Calculated properties

compound & symmetry & method & crystallographic density D$_{x}$ [g/cm^3] & decomposition energy ΔE$_{d}$ (compound minus competing phases) [meV per atom] & cohesive energy [eV/atom] & electronic density of states at the Fermi level N(E$_{F}$) [per eV per atom] \\
\hline
Sn$_{2}$SbSe & #166 & DFT-r2SCAN & 6.54 & 105 & 3.03 & 0.63 \\